Computed values

- wurtzite AlN (space group P63mc), Au on Al's site, charge 0, spin 1, about C1 symmetry, nucleus: N with 3 Al at 1.86 to 1.89 Å and 1 Au at 2.18 Å, 2.18 Å from the atom with the most spin: r2SCAN on HSE06 geometries CQ(¹⁴N) 4.02 MHz, N↑ − N↓ in the atom's Voronoi cell 0.389 electrons
- monoclinic HfO2 (space group P21/c, #14), N–Y complex (N_O–Y_Hf), charge -1, spin 1/2, on the O site with 4 Hf at a mean 2.20 Å, about C1 symmetry, nucleus: O with 4 Hf at 2.12 to 2.30 Å, 2.6 Å from the atom with the most spin: r2SCAN on HSE06 geometries (remark: this charge is never the stable one) electric quadrupole interaction constant eQV_zz/h of O-17 -0.79 MHz, N↑ − N↓ in the atom's Voronoi cell 0.034 electrons
- near-interface Si-O bond (regular, non-defective) in the SiO2/Si0.75Ge0.25(001) stack, Si0.75Ge0.25 strained to Si, 0.8 Å into the amorphous SiO2 from interface 1, total charge 0, reaction: Si-O + NH3 → Si-NH2 + H-O: r2SCAN + harmonic transition-state theory (remark: one path at one site in one model; may include a change elsewhere in the stack; only H's modes are counted, with one too many at the saddle; no tunnelling; not checked against measurements) forward H/D kinetic isotope effect at 125 °C 2.8, forward H/D kinetic isotope effect at 400 °C 1.7, kH/kD for the reverse reaction at 125 °C 1.9, kH/kD for the reverse reaction at 400 °C 1.4
- α-cristobalite SiO2(101) surface with 4.9 single silanol groups per nm², band of the antisymmetric C-H stretch of CH3 bonded to O (6 modes per cell) at the reacting site before the step O-Hf(OMe)3* + H2O → O-Hf(OH)(OMe)2* + MeOH (earlier: Hf(OMe)4 monomer binds at O-H and loses OMe as MeOH), cell covering 1.6 square nanometres: DFT-PBEsol (remark: not checked against measurements; rough, from few k-points) per-cell infrared absorption intensity summed over x and y in the surface plane 97 km/mol
- pristine (-111) facet of m-ZrO2, N atom (bonded to 3 Si, and to Zr of the surface) of intact adsorbed trisilylamine, surface coverage 0.75 nm⁻²: r2SCAN on r2SCAN+rVV10 geometries (remark: at best metastable, as a reacted form is lower) Q_Bader of N (ground state) -2.24 e, q_Bader(N) with the core hole (hole charge included) -1.72 e, gain in QTAIM electron population of the adsorbate due to the core hole (exaggerates the charge transfer) 0.22
- gaseous c-C4H7F, name: fluorocyclobutane: binary-encounter-Bethe (BEB) theory on G0W0 levels//ωB97X-D3(BJ) (remark: this method missed its lab check) maximum total electron-impact ionization cross section 11.3 Å²
- tetragonal molybdenum silicide (MoSi2) (space group I4/mmm, #139), cleavage along a (001) plane doped with Fe at Mo sites, C11b structure, 2.44 Fe per nm² or 1 per 4 primitive cells of the plane, charge-neutral cell, cleaved between atomic planes 1.33 Å apart, Si-terminated on both sides: r2SCAN+rVV10 on r2SCAN geometries (remark: not checked against measurements) rigid ΔW_sep per Fe atom (doped minus pure crystal) -0.97 eV, maximum traction under rigid separation (estimated at the r2SCAN peak-traction opening) 34.2 GPa, relative change in cohesive strength vs. the pure crystal (estimated at the r2SCAN peak-stress separation) -5.9 %
- orthorhombic Si2N2O (space group Cmc21, #36), Al–C complex (Al_Si–C_N), charge 0, atom: Al with 1 O at 1.69 Å, 2 N at 1.81 to 1.83 Å and 1 C at 1.96 Å, part of the defect: HSE06 ΔSCF on r2SCAN geometries (remark: such values missed their lab check, which had only other elements) Al 2p core-level binding energy shift relative to substitutional Al on the Si site in charge state -1 0.73 eV
- gas-phase dissociative ionization e⁻ + W(O)Et4 → W(O)Et3 + C2H5⁺ + 2 e⁻: r2SCAN-D4//ωB97X-D3(BJ) (remark: not checked against measurements) thermochemical reaction threshold ΔE(0 K) 9.99 eV
- interstitial Ni in Si-rich a-SiN:H (13 at.% H), q = +2, average of the lowest-energy sites of the cells: DFT-r2SCAN (remark: this method missed its lab check; the glass is a bond-switching model) nearest-neighbour distance from Ni 1.58 angstrom
- amorphous InGaZnO4 surface carrying 6.9 × 10¹⁴ OH/cm², band of the Al-O stretch of O bonded to Al, Ga and In (mixed with the In-O stretch of O bonded to Al, Ga and In; one mode per cell) at the reacting site after the step O-AlMe(OiPr)* + H2O → O-Al(OH)(OiPr)* + CH4 (earlier: AlMe2(OiPr) monomer binds at O-H and loses Me as CH4), cell covering 1.2 square nanometres: r2SCAN+rVV10 (remark: such values missed their lab check in r2SCAN+rVV10; one small patch, and a learned potential made the glass; the product may have lower forms) vibrational frequency in the harmonic approximation 756 1/cm, harmonic band position after H → D exchange 756 1/cm
- orthorhombic molybdenum carbide (Mo2C) (space group Pbcn, #60), Be on the Mo site: DFT-r2SCAN (remark: not checked against measurements) defect formation energy of dissolved Be, chemical potentials fixed by bulk Be and bulk Mo 1.26 eV
- Ru(CO)5 on CO/Ru(0001) at a precoverage of 7.5 CO/nm², 1.59 nm² of surface per periodic cell: optB88-vdW//rev-vdW-DF2 (remark: the same calculation in rev-vdW-DF2 missed its lab check on clean surfaces; a ligand is bound by another atom than usual; an adsorbed state may be short-lived; it may split as it lands) shift in adsorption energy vs. the clean surface (positive if weaker) 0.99 eV
- O interstitial near the amorphous HfO2/amorphous InGaZn4O7 interface, on the a-InGaZn4O7 side, 1.0 Å from interface 2, bonds: 2 O at charge +2, 2 Hf and 1 Zn at charge -2: DFT-HSE06 (remark: one site in one model; a metastable level; the glass itself may hold the carrier; includes a wider rearrangement of the stack; not converged with the cell's size; its depth differs with its charge; this method missed its lab check) ε(-1/-2) − E_VBM, a-InGaZn4O7 1.49 eV, separation between the amorphous InGaZn4O7 conduction-band edge and the -1/-2 trap level, EC − Et 0.98 eV, ε(-1/-2) − E_VBM, a-HfO2 1.51 eV, separation between the amorphous HfO2 conduction-band edge and the -1/-2 trap level, EC − Et 4.04 eV
- Mo(110) slab with a p(2×1) array of O adatoms in threefold-coordinated hollows (½ monolayer), C atom (in C9H24HfN3; bonded to 2 H, N and C; one of 3 alike) of reacted Hf(NEtMe)4 (split into C9H24HfN3 (on Mo and O) and C3H8N (on Mo)), surface coverage 0.55 nm⁻²: r2SCAN ΔSCF on r2SCAN+rVV10 geometries (remark: not checked against measurements; other products may be lower) initial-state part of the C 1s shift (relative to C bonded to 2 H, N and C in gaseous Hf(NEtMe)4, after adding the adsorbate-free surface's work function) 1.42 eV
- hexagonal tantalum silicide (TaSi2) (space group P6222, #180), V_Ta–H complex, H coordinated by 2 Si and 1 Ta, vacancy formation energy included, H referenced to H2 gas and removed Ta to elemental Ta: r2SCAN+rVV10 on rescaled r2SCAN geometries (remark: not checked against measurements) solution energy without ZPE correction 3.86 eV, ΔE_sol (with r2SCAN ZPE correction) 3.90 eV